Simulation summary

| formula | case | functional | remark | non-dissociative adsorption energy (negative if bound) [eV] |
|---|---|---|---|---|
| methylated amorphous SiO2 with 2.8 Si-CH3/nm² and 1.4 OH/nm² (model of SiOCH) | tricarbonyl(trimethylenemethane)ruthenium adsorbed on a full inhibitor layer of (dimethylamino)dimethyl(3,3,3-trifluoropropyl)silane (bound by SiMe2(C2H4CF3)(NMe2) + H* → SiC5H10F3* + C2H7N; 0.7 per nm²), 1.45 nm² cell | optB88-vdW//r2SCAN+rVV10 | not checked against measurements; one patch of a glass that a learned potential made; the slab may have a lower form | -0.78 |
| a-TiO2 with an OH site density of 4.1 sites/nm² | tricarbonyl(trimethylenemethane)ruthenium adsorbed on a full inhibitor layer of bis(dimethylamino)dimethylsilane (bound by SiMe2(NMe2)2 + H* → SiC4H12N* + C2H7N; 2.0 per nm²), less one molecule per cell,, 1.46 nm² cell | HSE06-D3(BJ)//r2SCAN+rVV10 | not checked against measurements; one patch of a glass that a learned potential made | -0.88 |